DFT results

## ordered Mg0.5Cd0.5S [P-4m2], neutral missing Cd atom, 32-atom supercell, elemental reference states
HSE06 results
remark: doubtful: it includes the strain energy of another functional's geometry
defect formation enthalpy ΔH_f: 5.29 eV

## Zn4Ag [C2/m], neutral missing Ag atom, 30-site supercell, μ_Zn at the Zn-rich limit
SG4 results
remark: doubtful: it includes the strain energy of another functional's geometry
defect formation enthalpy ΔH_f: 0.66 eV

## Ti12NiAl3 [P4/mmm], neutral Ti vacancy (site 4 of 5), 32-atom cell, from the pure elements
HSE06 results
remark: doubtful: it includes the strain energy of another functional's geometry
defect formation enthalpy ΔH_f: 1.52 eV

## HfZr3CN3 [Pm-3m], neutral N-on-C antisite, 32-atom cell, from the pure elements
PET-OMAD-S (machine-learned potential) results
defect formation enthalpy ΔH_f: -1.83 eV

## V3KSb5 [P6/mmm], neutral missing Sb atom (6-fold site), 27-atom supercell, elemental reference states
mBEEF results
remark: doubtful: it includes the strain energy of another functional's geometry
defect formation enthalpy ΔH_f: 3.26 eV

## Hf2CSb [P6_3/mmc], neutral missing Hf atom, 32-atom supercell, elemental reference states
HSE06 results
remark: doubtful: it includes the strain energy of another functional's geometry
defect formation enthalpy ΔH_f: 3.91 eV

## Zn2Cu7 [P-62m], neutral missing Cu atom (11-fold site), 27-site supercell, μ_Zn at the Zn-rich limit
optPBE-vdW results
remark: doubtful: it includes the strain energy of another functional's geometry
defect formation enthalpy ΔH_f: 0.53 eV

## SnGe15 [Amm2], neutral Ge vacancy (site 4 of 11), 32-atom cell, Sn-rich
PET-OMat-S (machine-learned potential) results
defect formation enthalpy ΔH_f: 2.33 eV

## Ca2Cu3ZnGe4 [P-4m2], neutral Ca-on-Cu antisite (4-fold site), 30-atom cell, from the pure elements
HSE06 results
remark: doubtful: it includes the strain energy of another functional's geometry
defect formation enthalpy ΔH_f: 1.19 eV

## K2Y4Cu4Se9 [C2/m], neutral Se interstitial, 38-atom cell, from the pure elements
r2SCAN+rVV10 results
remark: doubtful: it includes the strain energy of another functional's geometry
defect formation enthalpy ΔH_f: 0.56 eV

## Co3Ni3Cu [P63/m], neutral Ni vacancy, 28-atom cell, from the pure elements
r²SCAN results
defect formation enthalpy ΔH_f: 1.59 eV

## Ru3Sc3Ge2Si [P-62m], neutral missing Sc atom, 27-atom supercell, elemental reference states
PBEsol results
defect formation enthalpy ΔH_f: 3.90 eV

## LaPtNi2 [C2/m], neutral Ni vacancy, 36-atom cell, from the pure elements
PBEsol results
remark: doubtful: it relaxed to a cell whose proportions differ from the given one's by over 8%
defect formation enthalpy ΔH_f: 1.33 eV

## Sc3YC2S2 [P3m1], neutral missing C atom (next to 3 Sc and 3 Y), 32-atom supercell, elemental reference states
PET-OMAD-S (machine-learned potential) results
defect formation enthalpy ΔH_f: 1.24 eV

## Sr2MgGa7 [P-4m2], neutral Ga vacancy (site 4 of 5), 30-atom cell, from the pure elements
PBEsol results
remark: doubtful: it relaxed to a cell whose proportions differ from the given one's by over 8%
defect formation enthalpy ΔH_f: 1.10 eV

## Pt2LaSrP2 [P6_3/mmc], neutral interstitial O, 36-atom supercell, elemental reference states
PBEsol results
defect formation enthalpy ΔH_f: -2.88 eV

## W3Ti2Hf3C4 [P3m1], neutral Ti-on-Hf antisite defect (site 3 of 3), 48-atom supercell, elemental reference states
MACE-MPA-0 (machine-learned potential) results
defect formation enthalpy ΔH_f: 0.22 eV

## ordered GaAs0.125Sb0.875 [Amm2], neutral interstitial As, 32-atom supercell, elemental reference states
LDA results
remark: doubtful: it includes the strain energy of another functional's geometry
defect formation enthalpy ΔH_f: 2.09 eV

## ZnFe14Ge [Cmmm], neutral missing Fe atom (site 1 of 6), 32-atom supercell, elemental reference states
r²SCAN results
defect formation enthalpy ΔH_f: 2.05 eV

## AlGa3Cu4Se8 [P1], neutral missing Se atom (site 7 of 8), 32-atom supercell, elemental reference states
HSE06 results
remark: doubtful: it includes the strain energy of another functional's geometry
defect formation enthalpy ΔH_f: 3.08 eV

## ordered InP0.4Sb0.6 [Cm], neutral missing P atom (site 2 of 2), 40-atom supercell, elemental reference states
r2SCAN+D4 results
remark: doubtful
defect formation enthalpy ΔH_f: 2.25 eV

## Ni3PdGeSi3 [R3], neutral Pd-on-Ni antisite defect, 32-atom supercell, elemental reference states
MACE-MPA-0 (machine-learned potential) results
defect formation enthalpy ΔH_f: 0.11 eV

## WTiB2 [Amm2], neutral missing W atom, 28-atom supercell, elemental reference states
PBEsol results
defect formation enthalpy ΔH_f: 4.48 eV

## Cu3Au4Ni [Pmmm], neutral missing Cu atom (next to 8 Au, 2 Cu and 2 Ni), 32-atom supercell, elemental reference states
SevenNet-0 (machine-learned potential) results
defect formation enthalpy ΔH_f: 0.47 eV

## VNi14Ge [P4/mmm], neutral O interstitial, 32-atom cell, from the pure elements
PBEsol results
defect formation enthalpy ΔH_f: 0.20 eV

## Y4GaTeSe2 [P2/m], neutral Te vacancy, 32-atom cell, from the pure elements
PBEsol results
defect formation enthalpy ΔH_f: 3.35 eV

## LiH3Se2O6 [Pc], neutral O vacancy (site 3 of 6), 48-atom cell, from the pure elements
SevenNet-l3i5 (machine-learned potential) results
defect formation enthalpy ΔH_f: 2.31 eV

## Pd2PtFe3 [Cmmm], neutral missing Pt atom, 36-atom supercell, elemental reference states
r²SCAN results
remark: doubtful: it includes the strain energy of another functional's geometry
defect formation enthalpy ΔH_f: 2.19 eV

## NbHf5TiC7 [Cm], neutral Nb-on-Hf antisite defect (site 5 of 5), 42-atom supercell, elemental reference states
OFR2 results
remark: doubtful: it includes the strain energy of another functional's geometry
defect formation enthalpy ΔH_f: 0.62 eV

## CuPt4Nb5 [P4/mmm], neutral Pt-on-Cu antisite defect, 40-atom supercell, elemental reference states
r²SCAN results
defect formation enthalpy ΔH_f: -1.67 eV

## CaCuAl [I4/mmm], neutral Ca vacancy, 30-atom cell, from the pure elements
PET-OMat-S (machine-learned potential) results
defect formation enthalpy ΔH_f: 2.29 eV

## ZrRhZnIn [F-43m], neutral Zn vacancy, 32-atom cell, from the pure elements
PBEsol results
defect formation enthalpy ΔH_f: 0.44 eV